Calculated properties

Q: What does r2SCAN with independent particles and G0W0's gap give for CaAl₂Se₄ in Cccm, orthorhombic?
A: The high-frequency dielectric constant ε_∞ in the independent-particle approximation is 5.07, the V_d is 21.7, the spread in the absorption edge across light polarizations is 0.10 eV and the absorption coefficient at 230 nm is 27.35 per μm.

Q: What does r2SCAN meta-GGA give for Hf₃RhN in Cmcm, orthorhombic?
A: The ΔH_f is -1.23 eV/atom.

Q: What does a symmetry test for piezoelectricity give for RbNaSiO3 in Cmce?
A: The max. harvester FoM e31,f²/ε is 0.0 GPa, the hydrostatic charge constant (d_h) is 0.0 pC/N, the largest shear component of the piezoelectric tensor d_ij is 0.0 pC/N and the largest squared coupling factor of the thickness-shear mode is 0.0 %.

Task: estimate the r2SCAN meta-GGA result for ZnGeO₃ in Pmma, orthorhombic.
Answer: calculated electronic band gap 1.66 eV

Q: What does r2SCAN+rVV10 give for BiSb₃O₆ in R-3m, rhombohedral?
A: The crystallographic density D_x is 6.53 g cm⁻³, the energy above the convex hull of competing phases is 26 meV/atom and the cohesive energy of the solid is 4.22 eV/atom.

Q: What does HSE06 hybrid DFT give for NO2Br in Pmmn?
A: The calculated electronic band gap is 3.46 eV.

Q: What does r2SCAN meta-GGA give for monoclinic Ga₂O₃?
A: The electron band mass is 0.27 m_0.
Measurements on it find an electron mass of 0.28 m_e (β).

Task: estimate the HSE06 hybrid DFT result for Li₂TeCl₆ in P-31m, trigonal.
Answer: calculated electronic band gap 3.43 eV

Q: What does an optimally tuned hybrid (PBE-based, with a spin-orbit correction) give for KInTe2 in I4/mcm?
A: The calculated E_g^dir − E_g (optimally tuned hybrid) is 0.41 eV.

Task: estimate the r2SCAN meta-GGA result for Ra2BaI3F3 in Cmme.
Answer: crystallographic density D_x 6.17 g cm⁻³, energy above the convex hull of competing phases 2 meV/atom and cohesive energy of the solid 4.42 eV/atom

Task: estimate the r2SCAN meta-GGA result for CsCl-type ScRh.
Answer: crystallographic density D_x 7.40 g cm⁻³ and density of states at the Fermi level 0.27 per eV per atom

Q: What does r2SCAN meta-GGA give for SrCu in P6₃/mmc, hexagonal?
A: The crystallographic density D_x is 4.02 g cm⁻³, the energy above the convex hull of competing phases is -36 meV/atom, the cohesive energy of the solid is 2.92 eV/atom and the density of states at the Fermi level is 0.51 per eV per atom.

Task: estimate the r2SCAN meta-GGA result for YZnAlSi in Pmmm, orthorhombic.
Answer: net magnetic moment μ 0.00 μ_B/atom

Task: estimate the r2SCAN, of the electrons alone, at long wavelengths result for BeTiO₃ in R3c, rhombohedral.
Answer: optical refractive index 2.346 and refractive index anisotropy (Δn) 0.109

Q: What does DFT (PBEsol) give for KBiTi₂O₆ in Pmc2₁, orthorhombic?
A: The ΔH_f is -2.52 eV/atom.

Task: estimate the r2SCAN+D4 result for Zn₂(CN₂)Cl₂ in C2/m, monoclinic.
Answer: ΔH_f -0.67 eV/atom